Bi₄Ni₃PdZr₃ in Pm
functional: HSE06
density of states within about 0.4 eV of the Fermi level: 0.321 states/eV per atom

Ga₆Ni₂Co₃Rh in I4/mmm, using the RhCo₃Ni₂Al₆ cell parameters
functional: HSE06
density of states within about 0.4 eV of the Fermi level: 0.210 states/eV per atom
spin polarisation near the Fermi level: 3.76 %

Ru₆Mn₃CrNb₂ in C2/m
functional: r2SCAN
density of states within about 0.4 eV of the Fermi level: 0.661 states/eV per atom
spin polarisation near the Fermi level: 68.65 %
largest spin moment on one atom: 3.715 μB

ReMo3S8 in Imm2
functional: r²SCAN+D3(BJ)-ATM
density of states within about 0.4 eV of the Fermi level: 0.254 states/eV per atom